Computed values

formula; symmetry; system; theory; remark; result
KClF6; R-3m; +1.6% biaxial strain in the (11-20) plane, other dimensions held; HSE06; doubtful; direction-averaged hole mass mh (harmonic mean) 4.845 m0
BaPbHf2O6; Fm-3m; -; LDA; -; volume 13.7 A^3/atom
rhombohedral TaMoCo3Cu; R3m, #160; -; HSE06; -; volume 13.2 A^3/atom
D8m pentatungsten trisilicide; -; at 6 GPa; PET-OMat-S (machine-learned potential); -; volume 14.3 A^3/atom
monoclinic Li2BeSiTe4; C2, #5; -; PBEsol; -; "cell parameter a 8.896 Å; lattice parameter b 10.87 Å; cell length c 6.291 Å; theoretical density 4.335 g/cm^3; mean NN distance 2.520 Å"
triclinic Ir4Al5; P-1, #2; -; PBEsol; doubtful: it relaxed to a cell whose proportions differ from the given one's by over 8%; lowest optical-branch frequency at the BZ center (negative for an imaginary mode) 78.46 cm⁻¹
tetragonal Cu2CdGeTe4; I-4, #82; -; MACE-MPA-0+D3(BJ) (machine-learned potential); -; bulk modulus B0 48 GPa
orthorhombic Ni2Ag6In; Immm, #71; -; r2SCAN+rVV10; -; ΔEf 0.14 eV per atom
monoclinic VHfSe3Te; Pm, #6; -; HSE06+D3(BJ); -; maximum site-projected spin moment 1.784 μ_B
TaPtSi; Cmcm; -; PET-OMat-S (machine-learned potential); -; "arithmetic mean of the Voigt and Reuss shear moduli 81.49 GPa; isotropic Young's modulus in the Voigt–Reuss–Hill (VRH) scheme 216.4 GPa; energy per atom referenced to the Pnma structure 208.2 meV per atom; Poisson's ratio from the Hill-averaged bulk and shear moduli 0.328; vL (polycrystal) 4.690 km/s; transverse elastic wave velocity in the polycrystal 2.374 km/s"
tetragonal Sc4CoCu3; P4/mmm, #123; -3.6% biaxial strain in the (001) plane, other dimensions held; PBEsol; doubtful; "maximum site-projected spin moment 0.351 μ_B; strain energy 32.25 meV per atom"
cubic SrCaFeH6; F-43m, #216; -; r²SCAN; -; ΔEf -0.58 eV per atom
tetragonal TiVO4; I-4m2, #119; -1.5% biaxial strain in the (001) plane; LAK; -; "density of states N(E) averaged over approximately EF ± 0.2 eV 0.565 states/eV per atom; degree of spin polarisation around EF 100 %; maximum site-projected spin moment 1.058 μ_B"
rhombohedral Mg2LaTaO6; R-3, #148; -; rMS-RPBEl; -; "strong-absorption onset (α = 10 μm⁻¹) 4.620 eV; reflectivity at 589 nm 12.89 %; n at 589 nm 2.121; optical extinction coefficient at a wavelength of 589 nm 0.000; n at 193 nm 2.066; optical extinction coefficient at a wavelength of 193 nm 1.069"
tetragonal Pt4In3Ga; I4/mmm, #139; -; PBEsol; -; density of states N(E) averaged over approximately EF ± 0.2 eV 0.393 states/eV per atom
Ba2TlVO6; R-3; on the lattice of Ba2TlNbO6; r²SCAN; -; bulk modulus B0 100 GPa
orthorhombic Mn4Co3Ni; Amm2, #38; -; HSE06; doubtful: a missing or small moment may come from starting with too little spin, or none; density of states N(E) averaged over approximately EF ± 0.2 eV 0.534 states/eV per atom
trigonal NbSn2S2Se4; P3m1, #156; -1.2% biaxial strain in the (0001) plane; MS2; -; density of states N(E) averaged over approximately EF ± 0.2 eV 0.517 states/eV per atom
hexagonal RbGdS2; P6_3/mmc, #194; -; r²SCAN; -; maximum site-projected spin moment 6.768 μ_B
monoclinic NaZrPO5; C2/c, #15; +2.4% biaxial strain in the (001) plane; r²SCAN; -; "strong-absorption onset (α = 10 μm⁻¹) 5.170 eV; reflectivity at 589 nm 8.267 %; n at 589 nm 1.807; optical extinction coefficient at a wavelength of 589 nm 0.000; n at 193 nm 1.543; optical extinction coefficient at a wavelength of 193 nm 0.909"
orthorhombic CoPdNi3; Imm2, #44; -1.2% uniaxial strain along [001]; PBEsol+DMFT; -; calculated bandgap energy 0.00 eV
rhombohedral ZnCd3SeTe3; R3m, #160; -; PET-OMAD-S (machine-learned potential); -; volume 31.2 A^3/atom
monoclinic Ba2CaTaO6; C2/m, #12; -1% biaxial strain in the (001) plane; MACE-MPA-0 (machine-learned potential); -; "strain energy 1.570 meV per atom; mean in-plane stress σ∥ (positive = tensile) -1.604 GPa"
tetragonal Ag3Hg2In3Se8; P-4, #81; -; LDA; -; calculated bandgap energy 0.00 eV